HSE06 run on SrLu2O(BO3)2 (Pnma) finished: computed lowest direct bandgap = 5.35 eV
derived from perturbation theory for the dielectric response (r²SCAN) run on Li2SnO2 (P21/m) finished: Δn (in-plane) = 0.326
r²SCAN+rVV10 run on PbNbNBr4 (C2) finished: heat of formation = -0.9 eV/atom
HSE06 run on MgInPS (Pmn21) finished: heat of formation = -0.9 eV/atom
GW (G0W0 from r²SCAN) run on MgScAlO4 (R3m) finished: computed E_gap = 7.1 eV
r2SCAN run on V2Re2OsSi (P-3m1) finished: mean atomic volume = 13 Å³/atom
PBEsol run on 1T-titanium diselenide finished: magnetization M = 0.0 μ_B/atom
r²SCAN with spin-orbit coupling run on cubic lithium zinc antimonide finished: energy separation between the valence-band maximum and the split-off band in r2SCAN = 0.662 eV, r²SCAN spin-splitting energy ΔE at the VBM = 0.000 meV, spin splitting at the bottom of the conduction band with the r2SCAN meta-GGA = 3 meV, r2SCAN Rashba coefficient αR at the CBM = 0.39 eV Å, uniaxial spin fraction at the CB edge (r2SCAN) = 50 %
r²SCAN+rVV10 run on NaAlSeS (Pna21) finished: heat of formation = -1.3 eV/atom
PBEsol run on CaIn7Sn (Fmm2), wavelength: 633, thickness: 10 finished: plasma energy (minimum over polarisation directions) = 5.88 eV, spectral reflectance at 633 nm = 84 %, −Re(ε)/Im(ε) at a wavelength of 633 nm = 1.69, CIE L* = 93, redness (a*) = 0.00, color coordinate b* = 1
GW (G0W0 from r²SCAN) run on ordered In1.5Al0.5Se3 (Cm) finished: computed E_gap = 2.1 eV
r2SCAN run on BeF6 (I4/mmm) finished: crystal density = 2.04 g cm⁻³, energy relative to the most stable decomposition products = 237 meV/atom, cohesive energy (E_coh) = 2.59 eV/atom
r2SCAN run on LiCuGa2 (Fm-3m) finished: crystal density = 6.37 g cm⁻³, energy relative to the most stable decomposition products = 80 meV/atom, cohesive energy (E_coh) = 2.98 eV/atom, density of states at the Fermi level = 0.23 per eV per atom
r²SCAN+rVV10 run on TiSi2-type RuAl2 finished: mean atomic volume = 14 Å³/atom
r2SCAN run on BiPtSe (P213) finished: solar absorption efficiency of a flat surface = 48 %, T_vis (daylight, 200 nm thick film) = 0.0 %
r2SCAN run on K2MgCl4 (I4/mmm) finished: magnetization M = 0.0 μ_B/atom
r2SCAN run on PdSnTe (F-43m) finished: mean atomic volume = 25 Å³/atom
r²SCAN, averaged at 300 K run on LiAgMgS2 (P3m1) finished: mean hole effective mass mh* = 1.31 m_0
r²SCAN+rVV10 run on Tl4SrV2O8 (P21) finished: magnetization M = 0.0 μ_B/atom
r2SCAN run on Sc2B3 (R-3m) finished: mean atomic volume = 12 Å³/atom
PBEsol, harmonic run on K2NaP (Cmcm), element: Na finished: 1D u_rms (Na, 298 K, PBEsol) = 0.203 angstrom
r2SCAN run on Sr(BH4)2 (R-3) finished: magnetization M = 0.0 μ_B/atom
r2SCAN run on Na2Mg(PO4)F (Pbcn) (remark: without LO-TO splitting) finished: highest Γ-point phonon frequency = 1168 cm^-1
Boltzmann equation in r²SCAN, with S's mass set to 79 run on lutetium oxysulfide (P-3m1), temperature: 300, mass of: S, mass: 79.0 finished: average lattice thermal conductivity at room temperature (BTE, r2SCAN) with the atomic mass of one element changed = 15.63 W m-1 K-1, lattice thermal conductivity along the most conductive direction at room temperature (BTE, r2SCAN, atomic mass of one element changed) = 18.06 W m-1 K-1, lowest directional κL at room temperature (r2SCAN, phonon BTE, mass of one element altered) = 10.76 W m-1 K-1, ratio of κph along the most conductive direction to that along the least conductive at room temperature with one element assigned a different mass (Boltzmann transport, r²SCAN meta-GGA) = 1.68, mean phonon thermal conductivity of the isotopically pure crystal at room temperature from the Boltzmann transport equation in r2SCAN, with the mass of one element altered = 15.80 W m-1 K-1, r²SCAN BTE mode-averaged phonon linewidth normalized by frequency at room temperature with mass substitution on one element = 1.0 %